Simulation summary

SbScSeTe2 [R3m, #160] | LDA | atomic volume 27.4 Å3/atom
HfSi5C6 [P3m1] | GFN1-xTB (tight binding) | electron band mass 4.20 m0
AuNiSe2 [Amm2, #38], under an applied pressure of 4.5 GPa | GGA-PBEsol | atomic volume 19.4 Å3/atom
PbSrF4 [R-3m, #166] | PW91 | electron band mass 0.62 m0
BaH2GeO4 [I-42d, #122] | GGA-PBEsol | electron band mass 0.42 m0
MoFeGa [I4mm, #107] | RPBE (remark: doubtful) | density of states within about 0.2 eV of the Fermi energy 0.811 states/eV per atom | average Fermi velocity 2.739 10⁵ m/s
ordered PbS0.5Se0.5, free-standing 2D crystal | PET-OMat-S (machine-learned potential) (remark: without LO-TO splitting) | maximum zone-center phonon frequency (no LO-TO splitting) 236 cm^-1
Li2Ag4O3 [P-3m1] | GGA-PBEsol | density of states within about 0.2 eV of the Fermi energy 0.464 states/eV per atom
LiMnSnO4 [Pmc21], spins alternating (001) planes | PW91 (remark: doubtful: it includes the strain energy of another functional's geometry) | energy relative to the FM-initialized state 3.06 meV per Mn atom
Zn3H4O5 [P-3m1, #164] | MACE-MPA-0+D3(BJ) (machine-learned potential) | bulk modulus B 67 GPa
CoTiO2Br2, free-standing 2D crystal, uniaxial strain εyy = +2%, y in-plane and ⊥ shortest lattice vector | GGA-PBEsol (remark: doubtful) | electron work function 5.74 eV
MgHg2ZnSe4 [C2] | GGA-PBEsol | relative energy vs. Pmm2 ordering -0.286 meV per atom
VTaO4 [Cmmm], -0.5% biaxial strain in the (100) plane | LDA | density of states within about 0.2 eV of the Fermi energy 0.587 states/eV per atom | spin polarisation of the electronic states near the Fermi level 89.45 % | max. atomic spin moment ms 1.683 μB
ordered Ba0.5Sr0.5Au5 [P6/mmm, #191] | revTPSS (remark: doubtful: it includes the strain energy of another functional's geometry) | heat of formation -0.37 eV/atom
WC-type NbN, (10-10) in-plane biaxial strain of -1.6% | GGA-PBE | density of states within about 0.2 eV of the Fermi energy 0.119 states/eV per atom | strain energy Es 12.94 meV per atom | mean in-plane stress (negative in compression) -11.93 GPa
paraelectric LiTaO3, under an applied pressure of 12 GPa | r²SCAN | electron band mass 0.68 m0